Calculated properties

[LAK on r2SCAN geometries] Ga-Zn-O in the amorphous phase (Ga:Zn at. ratio 1:2), O atom (bonded to 2 Ga and 2 Zn; 3.37 Å from the defect) at interstitial H (charge -1; as a hydroxyl; nearest metals Ga at 2.4 Å, Zn at 2.5 Å, Zn at 2.5 Å, Zn at 2.6 Å and Zn at 3.0 Å) (remark: such values missed their lab check; a learned potential made the glass; it may ionize in a larger cell; metals trap two of the electrons, and in HSE06 such forms are almost never as stable as charge +1): ¹⁷O NMR quadrupolar coupling parameter C_Q = -2.79 MHz
[LAK on r2SCAN geometries] am-InGaZnO₄, O atom (bonded to 1 In, 1 Ga and 1 Zn; to 2 In, 1 Ga and 1 Zn without the defect; 3.34 Å from the defect) at interstitial H (charge -1; as a hydroxyl; nearest metals In at 2.6 Å, Zn at 2.6 Å, Ga at 2.7 Å, In at 2.7 Å and In at 2.7 Å) (remark: such values missed their lab check; a learned potential made the glass; metals trap two of the electrons, and in HSE06 such forms are almost never as stable as charge +1): ¹⁷O NMR quadrupolar coupling parameter C_Q = 3.99 MHz
[r²SCAN] amorphous indium gallium zinc oxide with an atomic ratio of In:Ga:Zn = 1:1:4, O atom (bonded to 1 In, 1 Ga and 2 Zn at 1.89 to 2.17 Å), quenched, defect-free, sample ID 3 (remark: such values missed their lab check; a learned potential made the glass): ¹⁷O NMR quadrupolar coupling parameter C_Q = -2.87 MHz, quadrupolar asymmetry = 0.15
[r²SCAN] amorphous indium gallium zinc oxide with an atomic ratio of In:Ga:Zn = 4:2:3, O atom (neighbours Zn at 1.94 Å (which has 5 O), In at 2.08 Å (6 O), In at 2.13 Å (4 O); 2.72 Å from the defect) at an O vacancy holding one H (charge -1; as H on metal; the missing O was bonded to 2 In and 2 Zn; nearest metals In at 2.1 Å, Zn at 2.2 Å, Zn at 2.3 Å, In at 2.4 Å and In at 2.8 Å) (remark: such values missed their lab check; a learned potential made the glass; it may ionize in a larger cell; metals trap two of the electrons, and in HSE06 such forms are almost never as stable as charge +1): ¹⁷O NMR quadrupolar coupling parameter C_Q = 4.36 MHz, quadrupolar asymmetry = 0.69
[LAK on r2SCAN geometries] amorphous In-Ga-Zn oxide (In:Ga:Zn = 2:1:2), O atom (bonded to 1 In, 1 Ga and 1 Zn at 1.80 to 2.08 Å), defect-free, quenched sample 2 (remark: such values missed their lab check; a learned potential made the glass): ¹⁷O NMR quadrupolar coupling parameter C_Q = -5.16 MHz
[HSE06 on r2SCAN geometries] amorphous indium gallium zinc oxide with an atomic ratio of In:Ga:Zn = 3:1:2, O atom (bonded to 2 In and 1 Ga; 3.41 Å from the defect) at interstitial H (charge -1; as a hydroxyl; nearest metals Ga at 2.4 Å, In at 2.6 Å, In at 2.7 Å, Zn at 3.3 Å and In at 3.6 Å) (remark: such values missed their lab check; a learned potential made the glass; it may ionize in a larger cell; metals trap two of the electrons, and in HSE06 such forms are almost never as stable as charge +1): ¹⁷O NMR quadrupolar coupling parameter C_Q = 5.42 MHz
[HSE06 on r2SCAN geometries] amorphous indium gallium zinc oxide with an atomic ratio of In:Ga:Zn = 3:2:1, O atom (bonded to 2 In and 1 Ga; 2.31 Å from the defect) at an O vacancy holding one H (charge -1; as H on metal; the missing O was bonded to 3 In and 1 Ga; nearest metals Ga at 1.6 Å, In at 1.7 Å, In at 2.3 Å, In at 2.5 Å and Ga at 3.7 Å) (remark: such values missed their lab check; a learned potential made the glass; it may ionize in a larger cell; metals trap two of the electrons, and in HSE06 such forms are almost never as stable as charge +1): ¹⁷O NMR quadrupolar coupling parameter C_Q = 5.38 MHz
[LAK on r2SCAN geometries] amorphous indium gallium zinc oxide with an atomic ratio of In:Ga:Zn = 4:1:1, O atom (bonded to 3 In and 1 Ga; 3.37 Å from the defect) at an O vacancy (charge +2; the missing O was bonded to 3 In and 1 Zn; nearest metals In at 2.4 Å, In at 2.4 Å, In at 2.5 Å, Zn at 2.5 Å and Zn at 3.2 Å) (remark: such values missed their lab check; a learned potential made the glass): ¹⁷O NMR quadrupolar coupling parameter C_Q = 2.28 MHz
[HSE06 on r2SCAN geometries] In-Ga-O in the amorphous phase (In:Ga at. ratio 1:2), O atom (bonded to 2 In and 2 Ga; 3.31 Å from the defect) at interstitial H (charge +1; as a hydroxyl; nearest metals Ga at 2.4 Å, In at 2.5 Å, Ga at 2.6 Å, In at 2.7 Å and Ga at 2.8 Å) (remark: such values missed their lab check; a learned potential made the glass): ¹⁷O NMR quadrupolar coupling parameter C_Q = -1.18 MHz
[r²SCAN] amorphous indium gallium zinc oxide with an atomic ratio of In:Ga:Zn = 1:2:1, O atom (bonded to 3 Ga; 3.50 Å from the defect) at interstitial H (charge +1; as a hydroxyl; nearest metals Zn at 2.4 Å, Ga at 2.4 Å, In at 2.4 Å, Ga at 2.8 Å and In at 2.8 Å) (remark: such values missed their lab check; a learned potential made the glass): ¹⁷O NMR quadrupolar coupling parameter C_Q = 5.66 MHz, quadrupolar asymmetry = 0.19
[r²SCAN] In-Zn-O in the amorphous phase (In:Zn at. ratio 1:3), O atom (bonded to 1 In and 3 Zn; 3.02 Å from the defect) at an O vacancy holding one H (charge -1; as H on metal; the missing O was bonded to 3 In and 1 Zn; nearest metals In at 1.7 Å, Zn at 2.0 Å, Zn at 2.2 Å, Zn at 2.7 Å and Zn at 3.0 Å) (remark: such values missed their lab check; a learned potential made the glass; it may ionize in a larger cell; metals trap two of the electrons, and in HSE06 such forms are almost never as stable as charge +1): ¹⁷O NMR quadrupolar coupling parameter C_Q = -2.36 MHz, quadrupolar asymmetry = 0.34
[LAK on r2SCAN geometries] amorphous indium gallium zinc oxide with an atomic ratio of In:Ga:Zn = 2:2:1, O atom (bonded to 1 In, 1 Ga and 2 Zn at 1.91 to 2.34 Å), quenched, defect-free, sample ID 5 (remark: such values missed their lab check; a learned potential made the glass): ¹⁷O NMR quadrupolar coupling parameter C_Q = -1.73 MHz
[LAK on r2SCAN geometries] In-Zn-O in the amorphous phase (In:Zn at. ratio 1:1), O atom (bonded to 2 In and 2 Zn; 2.95 Å from the defect) at an O vacancy holding one H (charge +1; as H on metal; the missing O was bonded to 2 In and 1 Zn; nearest metals Zn at 1.9 Å, In at 1.9 Å, In at 2.1 Å, Zn at 3.4 Å and Zn at 3.5 Å) (remark: such values missed their lab check; a learned potential made the glass): ¹⁷O NMR quadrupolar coupling parameter C_Q = 1.47 MHz
[HSE06 on r2SCAN geometries] am-Ga₂O₃, O atom (bonded to 3 Ga; 3.84 Å from the defect) at an O vacancy (charge 0; the missing O was bonded to 3 Ga; nearest metals Ga at 1.5 Å, Ga at 1.6 Å, Ga at 2.5 Å, Ga at 3.3 Å and Ga at 3.3 Å) (remark: such values missed their lab check; a learned potential made the glass): ¹⁷O NMR quadrupolar coupling parameter C_Q = 6.25 MHz
[LAK on r2SCAN geometries] amorphous indium gallium zinc oxide with an atomic ratio of In:Ga:Zn = 10:1:1, O atom (bonded to 2 In, 1 Ga and 1 Zn at 1.90 to 2.27 Å), quenched, defect-free, sample ID 3 (remark: such values missed their lab check; a learned potential made the glass): ¹⁷O NMR quadrupolar coupling parameter C_Q = -2.92 MHz
[LAK on r2SCAN geometries] amorphous indium gallium zinc oxide with an atomic ratio of In:Ga:Zn = 5:1:6, O atom (bonded to 2 In and 1 Zn; to 3 In and 1 Zn without the defect; 2.84 Å from the defect) at an O vacancy holding one H (charge +1; as H on metal; the missing O was bonded to 1 In, 1 Ga and 1 Zn; nearest metals Zn at 1.8 Å, Ga at 2.0 Å, In at 2.7 Å, Zn at 3.3 Å and Zn at 3.4 Å) (remark: such values missed their lab check; a learned potential made the glass): ¹⁷O NMR quadrupolar coupling parameter C_Q = 2.92 MHz
[r²SCAN] In-Ga-O in the amorphous phase (In:Ga at. ratio 3:1), O atom (bonded to 4 In; 2.67 Å from the defect) at interstitial H (charge +1; as a hydroxyl; nearest metals In at 2.5 Å, In at 2.6 Å, In at 2.8 Å, In at 2.9 Å and In at 2.9 Å) (remark: such values missed their lab check; a learned potential made the glass): ¹⁷O NMR quadrupolar coupling parameter C_Q = 3.50 MHz, quadrupolar asymmetry = 0.05
[LAK on r2SCAN geometries] amorphous indium gallium zinc oxide with an atomic ratio of In:Ga:Zn = 1:3:6, O atom (bonded to 4 Zn; 2.51 Å from the defect) at an O vacancy holding two H (charge 0; as two H on metals; the missing O was bonded to 1 Ga and 3 Zn; nearest metals Ga at 1.9 Å, Zn at 2.0 Å, Zn at 2.0 Å, Zn at 2.3 Å and Ga at 3.4 Å) (remark: such values missed their lab check; a learned potential made the glass): ¹⁷O NMR quadrupolar coupling parameter C_Q = -3.00 MHz
[LAK on r2SCAN geometries] amorphous In-Ga-Zn oxide (In:Ga:Zn = 1:1:2), O atom (bonded to 2 Ga and 1 Zn; 2.78 Å from the defect) at interstitial H (charge +1; as a hydroxyl; nearest metals Ga at 2.4 Å, Zn at 2.5 Å, Ga at 3.2 Å, In at 3.3 Å and In at 3.6 Å) (remark: such values missed their lab check; a learned potential made the glass): ¹⁷O NMR quadrupolar coupling parameter C_Q = -4.25 MHz
[r²SCAN] amorphous indium gallium zinc oxide with an atomic ratio of In:Ga:Zn = 1:3:2, O atom (bonded to 3 Ga; 3.01 Å from the defect) at an O vacancy (charge +2; the missing O was bonded to 1 In and 2 Ga; nearest metals Ga at 2.3 Å, In at 2.3 Å, Ga at 2.8 Å, Ga at 3.2 Å and Ga at 3.2 Å) (remark: such values missed their lab check; a learned potential made the glass): ¹⁷O NMR quadrupolar coupling parameter C_Q = 5.60 MHz, quadrupolar asymmetry = 0.30
[LAK on r2SCAN geometries] amorphous Ga-Zn oxide (Ga:Zn = 5:1), O atom (neighbours Ga at 1.82 Å (which has 5 O), Ga at 1.83 Å (5 O), Zn at 1.97 Å (4 O); 2.44 Å from the defect) at an O vacancy holding two H (charge 0; as two H on metals; the missing O was bonded to 2 Ga and 2 Zn; nearest metals Zn at 1.8 Å, Ga at 2.0 Å, Ga at 2.1 Å, Zn at 2.3 Å and Ga at 3.3 Å) (remark: such values missed their lab check; a learned potential made the glass): ¹⁷O NMR quadrupolar coupling parameter C_Q = 4.87 MHz, quadrupolar asymmetry = 0.42
[r²SCAN] In-Zn-O in the amorphous phase (In:Zn at. ratio 1:5), O atom (bonded to 4 Zn; 2.69 Å from the defect) at an O vacancy (charge 0; the missing O was bonded to 4 Zn; nearest metals Zn at 1.7 Å, Zn at 1.9 Å, Zn at 2.1 Å, Zn at 2.8 Å and Zn at 2.9 Å) (remark: such values missed their lab check; a learned potential made the glass; it may ionize in a larger cell): ¹⁷O NMR quadrupolar coupling parameter C_Q = -1.85 MHz, quadrupolar asymmetry = 0.44
[LAK on r2SCAN geometries] am-In₂O₃, O atom (bonded to 4 In; 3.40 Å from the defect) at an O vacancy (charge 0; the missing O was bonded to 3 In; nearest metals In at 1.8 Å, In at 1.8 Å, In at 2.5 Å, In at 3.4 Å and In at 3.7 Å) (remark: such values missed their lab check; a learned potential made the glass): ¹⁷O NMR quadrupolar coupling parameter C_Q = 2.99 MHz
[HSE06 on r2SCAN geometries] amorphous indium gallium zinc oxide with an atomic ratio of In:Ga:Zn = 2:1:1, O atom (bonded to 1 In and 2 Ga; 2.74 Å from the defect) at an O vacancy holding one H (charge +1; as H on metal; the missing O was bonded to 3 In and 1 Ga; nearest metals In at 2.0 Å, Ga at 2.0 Å, In at 2.7 Å, In at 3.3 Å and Ga at 3.6 Å) (remark: such values missed their lab check; a learned potential made the glass): ¹⁷O NMR quadrupolar coupling parameter C_Q = 5.19 MHz